Simulation summary

α-cristobalite SiO2(101) surface with 4.9 single silanol groups per nm², C atom (in C10H11HfO; bonded to H, 2 C and Hf; one of 10 alike) of the adsorbed product of the step O-Hf(C5H5)2Cl* + H2O → O-Hf(C5H5)2(OH)* + HCl (earlier: HfCp2Cl2 binds at O-H and loses Cl as HCl), adsorbed at a surface density of 0.61 × 10¹⁴ per cm²
functional: r²SCAN ΔSCF on r²SCAN+rVV10 geometries
remark: its lab check passed, but had no case like this; the product may have lower forms
binding energy E_b of the carbon 1s level with respect to the vacuum level of the surface without adsorbates (calibrated to one measured line): 290.35 eV

amorphous HfO2 with 6.7 OH per nm², reaction O-H* + HfCl4 → O-HfCl3* + HCl, 1.19 nm² cell
functional: r²SCAN+rVV10
remark: not checked against measurements; one patch of a glass that a learned potential made
reaction energy to the adsorbed products, relative to the separated reactants: -1.74 eV
reaction energy between isolated reactants and isolated products: -1.46 eV
desorption energy of the gaseous by-product: 0.28 eV

amorphous InGaZnO4 (cooled at 270 K/ps), O atom (bonded to 2 In and 2 Zn; 3.70 Å from the defect) at an O vacancy (charge 0; the missing O was bonded to 1 In, 1 Ga and 1 Zn; nearest metals Ga at 1.6 Å, In at 2.4 Å, Zn at 2.5 Å, Zn at 2.8 Å and In at 3.0 Å)
functional: HSE06 on r²SCAN geometries
remark: such values missed their lab check; a learned potential made the glass; it may ionize in a larger cell
¹⁷O quadrupole coupling C_Q (eQV_zz/h): 2.59 MHz

Si(110) with a monolayer of H (one on each outermost Si atom), etch step (*Si)SiF3 + HF(g) + HF(g) → *SiH + HF(g) + SiF4(g) (HF breaking the last Si-Si back bond, with a second HF as the proton's relay; once the site has reacted with 2 HF), 1.25 nm² surface cell
functional: HSE06-D3(BJ)//r²SCAN+rVV10
remark: r2SCAN+rVV10 missed its lab check on barriers
activation barrier relative to the adsorbed reactants: 2.01 eV
ΔE‡ measured from the separated reactants: 1.44 eV